Calculated properties

According to r²SCAN+rVV10, an individual V atom on the (100) surface of Cu has a distance to the nearest Cu atom (at its lowest site) of 2.52 Å, a height above the clean surface's outermost atom (at its lowest site) of 1.76 Å, a Bader charge (at its lowest site) of 0.70 e and a magnitude of its Hirshfeld spin moment (at its lowest site) of 3.15 μB. At the PBEsol level, a single Mo adatom on two layers of pseudomorphic Cu on Pt(111) (remark: the adatom is metastable, as it's lower once it enters or rearranges the surface; it's partly embedded in the top layer; functionals disagree on its spin; the added element's arrangement is assumed) shows a distance to the nearest Cu atom (at its lowest site) of 2.41 Å, a height above the clean surface's outermost atom (at its lowest site) of 0.77 Å, a Bader charge (at its lowest site) of 0.44 e and a magnitude of its Hirshfeld spin moment (at its lowest site) of 1.98 μB.